Simulation summary

crystal, space group, method, result
ReTeS, "F-43m, no. 216", HSE06, calculated band gap 0.57 eV
Mg2MnTiN4, "P2/m, no. 10", r2SCAN shifted to the HSE06 gap, calculated energy difference ΔE (absorption onset minus band gap) 0.75 eV; photon energy at which the direct absorption coefficient reaches 10 μm⁻¹ 2.52 eV; direct optical absorption coefficient α at λ = 589 nm 0.32 per μm; ideal solar conversion efficiency of a 0.5 micron thick PV cell without phonon-assisted absorption 14.1 %
MnGe2Br6, "C2/m, no. 12", r2SCAN+U+rVV10, max. atomic-sphere spin moment ms 4.56 μ_B
Y3NiZn, "Fmmm, no. 69", r2SCAN, average volume per atom 23.2 Å^3/atom
Y3AsSe2, "P-3m1, no. 164", r2SCAN, perceptual lightness L* 40; CIE 1976 a* coordinate 10; b* coordinate in CIELAB colour space -19; C*ab 21
La8AgAl2, Immm, r2SCAN, formation energy per atom -0.15 eV per atom
Y2Pt9Sn, "P4/mmm, no. 123", r2SCAN, ρλ product along the least favorable axis 21.6 ×10⁻¹⁶ Ω m²
La2Mg16Ag, R3m, r2SCAN, B0 41 GPa